{"compound": "gaseous SbCl", "system": "name: antimony monochloride", "method": "B2GP-PLYP-D3(BJ)//ωB97X-D3(BJ)", "remark": "not checked against measurements", "IE_v [eV]": 8.39, "adiabatic ionization energy [eV]": 8.34, "electron affinity at the fixed neutral geometry [eV]": 1.32, "adiabatic electron affinity Eea [eV]": 1.47, "negative-ion vertical detachment energy [eV]": 1.53}
{"compound": "gaseous ScOBr", "system": "name: bromooxoscandium", "method": "r2SCAN-D4//ωB97X-D3(BJ)", "remark": "not checked against measurements", "IE_v [eV]": 9.56, "adiabatic ionization energy [eV]": 9.25, "electron affinity at the fixed neutral geometry [eV]": 1.25, "adiabatic electron affinity Eea [eV]": 1.38, "negative-ion vertical detachment energy [eV]": 1.42}
{"compound": "gaseous GaHBr2", "system": "name: dibromohydridogallium", "method": "CCSD(T)//ωB97X-D3(BJ)", "IE_v [eV]": 10.74}
{"compound": "gaseous ScHCl2", "system": "name: dichlorohydridoscandium", "method": "r2SCAN-D4//ωB97X-D3(BJ)", "remark": "not checked against measurements", "IE_v [eV]": 10.37, "IP_ad (cation rearranges during geometry optimization) [eV]": 9.17, "electron affinity at the fixed neutral geometry [eV]": 1.35, "adiabatic electron affinity Eea [eV]": 1.56, "negative-ion vertical detachment energy [eV]": 1.79}
{"compound": "gaseous Ti(C5Me5)(OMe)2", "system": "name: dimethoxo(pentamethylcyclopentadienyl)titanium", "method": "r2SCAN-D4//ωB97X-D3(BJ)", "remark": "not checked against measurements", "IE_v [eV]": 5.79, "adiabatic ionization energy [eV]": 5.71}
{"compound": "gaseous SeOF4", "system": "name: tetrafluorooxoselenium", "method": "ωB97M-V//ωB97X-D3(BJ)", "remark": "not checked against measurements", "IE_v [eV]": 13.14, "adiabatic ionization energy [eV]": 12.17, "electron affinity at the fixed neutral geometry [eV]": 1.65, "negative-ion vertical detachment energy [eV]": 5.39}
{"compound": "gaseous TaCl2(NH2)", "system": "name: amidodichlorotantalum", "method": "CCSD(T)//ωB97X-D3(BJ)", "remark": "not checked against measurements; a ground state's spin is unsure", "IE_v [eV]": 7.43, "adiabatic ionization energy [eV]": 6.91, "electron affinity at the fixed neutral geometry [eV]": 0.92, "adiabatic electron affinity Eea [eV]": 1.02, "negative-ion vertical detachment energy [eV]": 1.20}
{"compound": "gaseous MoF2Cl", "system": "name: chlorodifluoromolybdenum", "method": "CCSD(T)//ωB97X-D3(BJ)", "remark": "not checked against measurements", "IE_v [eV]": 9.61, "adiabatic ionization energy [eV]": 9.25, "electron affinity at the fixed neutral geometry [eV]": 1.26, "adiabatic electron affinity Eea [eV]": 1.74, "negative-ion vertical detachment energy [eV]": 2.70}
{"compound": "gaseous In(MeCp)", "system": "name: (methylcyclopentadienyl)indium", "method": "ωB97M-V//ωB97X-D3(BJ)", "remark": "not checked against measurements", "IE_v [eV]": 8.07}
{"compound": "gaseous TiCl3(NCO)", "system": "name: trichloro(isocyanato)titanium", "method": "PBE0-D3(BJ)//ωB97X-D3(BJ)", "remark": "not checked against measurements", "IE_v [eV]": 11.10, "adiabatic ionization energy [eV]": 10.87, "electron affinity at the fixed neutral geometry [eV]": 2.27, "adiabatic electron affinity Eea [eV]": 2.83, "negative-ion vertical detachment energy [eV]": 3.35}
{"compound": "gaseous Ru(chd)(CO)3", "system": "name: tricarbonyl(1,3-cyclohexadiene)ruthenium", "method": "ωB97M-V//ωB97X-D3(BJ)", "remark": "not checked against measurements", "IE_v [eV]": 8.09, "adiabatic ionization energy [eV]": 7.36, "AEA (anion rearranges) [eV]": 0.29, "vertical detachment energy of the rearranged anion [eV]": 2.11}
{"compound": "gaseous Pt(CO)2(PF3)", "system": "name: dicarbonyl(trifluorophosphine)platinum", "method": "r2SCAN-D4//ωB97X-D3(BJ)", "remark": "not checked against measurements", "IE_v [eV]": 9.28, "adiabatic ionization energy [eV]": 8.41, "electron affinity at the fixed neutral geometry [eV]": 1.37, "adiabatic electron affinity Eea [eV]": 1.73, "negative-ion vertical detachment energy [eV]": 1.82}